DFT results

Formula; Case; Functional; Remark; Shortest bond from adsorbate Ni to surface Al [Å]
Ni(iPr-amd)2 adsorbed on Al/Ni-terminated NiAl(110) precovered with 12.2 Al per nm²; 1.64 nm² cell, iPr-amd: N,N'-diisopropylacetamidinate; rev-vdW-DF2; the surface itself rearranges; 2.35